Computed values

B3LYP-D4/C-PCM gives the second intermediate in the aqueous cleavage of the Mo-O bond of MoO2(OH)-OMoO2OH (a cluster model of MoO3) by H3PO4 (4 further explicit waters, etchant at 1 mol/L, a path on which the metal first binds the new group; at this point: with the bond whole and a new group other than water on the metal) a Mo–O distance to the leaving group of 2.341 angstrom. ωB97X-D3(BJ) predicts that the gas-phase protolysis MoO2(acac)2 + (CH3)3CNH2 → MoO2((CH3)3CNH)(acac) + Hacac (Hacac: acetylacetone (enol), acac: acetylacetonate) has a first reactant's reacting Mo–O bond length of 2.00 angstrom, a Mayer bond order (MBO) of the reactive Mo–O bond in the first reactant of 0.95, a Hirshfeld partial charge on the Mo atom of the first reactant of 0.93 e, a R_H–N (reacting bond in reactant 2) of 1.02 angstrom and a MBO(H–N) for the reacting bond in the second reactant of 0.99.